At the one-shot HSE06 on r2SCAN+rVV10 orbitals and geometries level, an unsupported 7-cation-layer HfO2 (100) slab cleaved from the monoclinic P21/c phase (zero adsorbate coverage) (remark: this method missed its lab check; the k-mesh can miss a band edge) shows an ionisation energy (from the bulk band edge, face with the higher vacuum level) of 8.66 eV and an ionisation energy (from the bulk band edge, face with the lower vacuum level) of 8.43 eV.

At the one-shot HSE06 on r2SCAN+rVV10 orbitals and geometries level, a polar o-phase (Pca21) Hf0.5Zr0.5O2 (001) film with 6 layers of metal ions and vacuum on both sides (polar along c, alternating Hf/Zr cation planes, 26 Å² surface cell with 3 H2O added per face, faces named after the polarization direction as cut) (remark: not checked against measurements; the film left that phase as it relaxed, and what it became depends on the search; some molecules are loosely bound and turn easily; sensitive to the arrangement of H; the k-mesh can miss a band edge) shows an ionisation energy (polarization's positive face) of 6.99 eV, an ionisation energy (polarization's negative face) of 6.70 eV, an electron affinity (polarization's positive face) of 0.91 eV, an electron affinity (polarization's negative face) of 0.61 eV and a theoretical band gap (counting any surface states) of 6.09 eV.

At the HSE06 on r2SCAN+rVV10 geometries level, a free-standing (110) film of 6 cation layers cut from tetragonal (P42/nmc) ZrO2 (indexed on a 3.6 × 3.6 × 5.2 Å cell, with 1 × (O replaced by 2 F) on each face per 26 Å² cell) (remark: this method missed its lab check; it may have no barrier to the lower form; only metastable; the k-mesh can miss a band edge) shows an ionisation energy (from the bulk band edge, face with the higher vacuum level) of 9.32 eV and an ionisation energy (from the bulk band edge, face with the lower vacuum level) of 9.26 eV.